{"compound": "Bi2 Se1", "space_group": "#164", "system": "+1.2% strain applied along the [11-20] axis", "method": "PBE+D3(BJ)", "a-axis lattice constant [angstrom]": 4.173, "c [angstrom]": 23.97, "mass per unit volume [g/cm³]": 9.055, "mean distance to the closest neighbouring atom [angstrom]": 3.019, "min. Se–1NN distance [angstrom]": 2.935, "first-shell Se bond distance (max.) [angstrom]": 3.241}
{"compound": "hafnium titanate", "space_group": "#59", "system": "under an applied pressure of 15 GPa", "method": "DFT (PBE)", "a-axis lattice constant [angstrom]": 3.425, "lattice parameter b [angstrom]": 3.455, "c [angstrom]": 10.04, "mass per unit volume [g/cm³]": 8.118, "mean distance to the closest neighbouring atom [angstrom]": 1.974, "min. Ti–1NN distance [angstrom]": 1.937, "experimental value": "HfTiO4 (Pbcn) at ambient pressure: density = 7.21 g/cm³"}
{"compound": "As2 Cd1 Pb1", "space_group": "#39", "method": "r2SCAN meta-GGA", "E_f [eV atom⁻¹]": -0.1}
{"compound": "GeZrN2", "space_group": "P-6m2", "method": "DFT (PBE)", "remark": "without LO-TO splitting", "highest-frequency Γ mode without LO–TO splitting [cm-1]": 550}
{"compound": "Re1 S4 V1", "space_group": "#164", "system": "(0001) in-plane biaxial strain of +1.5%", "method": "r2SCAN meta-GGA", "near-Fermi-level density of states (DOS, window half-width ≈ 0.4 eV) [states/eV per atom]": 0.480, "spin polarization around the Fermi energy [%]": 8.05, "maximum local spin moment [μ_B]": 0.820}
{"compound": "In4 S1 Se3", "system": "sheet, in-plane εxx = εyy = +1.6%", "method": "DFT (PBE)", "remark": "doubtful", "E_vac − E_CBM [eV]": 4.7}
{"compound": "Mo3 S8 W1", "space_group": "#6", "method": "rev-vdW-DF2", "E_f [eV atom⁻¹]": -0.8}
{"compound": "Mo1 S1 Se1", "space_group": "#187", "system": "(0001) in-plane biaxial strain of +3%", "method": "PBE+D3(BJ)", "energy relative to the unstrained structure [meV atom⁻¹]": 23.93, "mean in-plane stress σ∥ (positive = tensile) [GPa]": 6.766}
{"compound": "Ga3PAs2", "space_group": "P3m1", "system": "+3.38% shear strain between [1-100] and [0001]", "method": "DFT (PBEsol)", "theoretical direct band gap [eV]": 0.668}
{"compound": "La3TiAl2O9", "space_group": "P4/mmm", "system": "+1% uniaxial strain along [110]", "method": "DFT (PBE)", "average volume per atom [Å3/atom]": 12}
{"compound": "β1-Cu3Al", "space_group": "#225", "method": "DFT (PBE)", "E_f [eV atom⁻¹]": -0.2, "experimental value": "Cu3Al (phase not stated): formation enthalpy = -16.8 kcal/mol (298 K)"}
{"compound": "Ge3C", "space_group": "P-4m2", "method": "DFT (PBEsol)", "near-Fermi-level density of states (DOS, window half-width ≈ 0.2 eV) [states/eV per atom]": 0.073}
{"compound": "Cu2 Ga1 In1 Te4", "space_group": "#82", "method": "DFT (PBEsol)", "mean distance to the closest neighbouring atom [angstrom]": 2.594, "a-axis lattice constant [angstrom]": 6.085, "c [angstrom]": 12.19, "⟨d⟩ from the Te site to its 4 NNs [angstrom]": 2.640}
{"compound": "Ba1 Mo1 S3", "space_group": "#194", "method": "DFT (PBEsol)", "average volume per atom [Å3/atom]": 22}
{"compound": "Ag1 Ga1 O1 S1", "space_group": "#156", "system": "under an applied pressure of 7.5 GPa", "method": "DFT (PBE)", "near-Fermi-level density of states (DOS, window half-width ≈ 0.2 eV) [states/eV per atom]": 0.331}
{"compound": "Ge2 Th3", "space_group": "#127", "system": "(001) in-plane biaxial strain of -1.5%", "method": "r2SCAN+SOC", "near-Fermi-level density of states (DOS, window half-width ≈ 0.2 eV) [states/eV per atom]": 0.814}